Within r²SCAN on r²SCAN+rVV10 geometries, a substrate-free Hf₀.₅Zr₀.₅O₂ film 6 cation layers thick, cut parallel to the (101) plane of the tetragonal P42/nmc crystal (indexed on a 3.6 × 3.6 × 5.2 Å cell, Hf and Zr in alternate planes, with 2 H2O taken up on each face, doped with 1 Ge for Hf per 45 Å² cell, dopants in the second cation layer at the face with the higher vacuum level before doping) (remark: the same calculation in r2SCAN+rVV10 missed its lab check) is found to have a segregation energy from the film's middle (negative if favorable) of -0.281 eV per Ge.
Within r²SCAN on r²SCAN+rVV10 geometries, a free-standing (101) film of 6 cation layers cut from tetragonal (P42/nmc) ZrO2 (indexed on a 3.6 × 3.6 × 5.2 Å cell, with 2 H2O taken up on each face, doped with 1 Ge for Zr per 45 Å² cell, dopants in the second cation layer) (remark: the same calculation in r2SCAN+rVV10 missed its lab check) is found to have a segregation energy from the film's middle (negative if favorable) of -0.268 eV per Ge.
a substrate-free SnO₂ film (tetragonal rutile, P42/mnm) with (110) orientation and 6 layers of cations (p(2×1), clean surfaces, 1 Ge on Sn sites per 43 Å², dopants in the top cation layer) was studied in LDA on r²SCAN+rVV10 geometries (remark: the same calculation in r2SCAN+rVV10 missed its lab check), where its segregation energy from the film's middle (negative if favorable) equals -0.090 eV per Ge.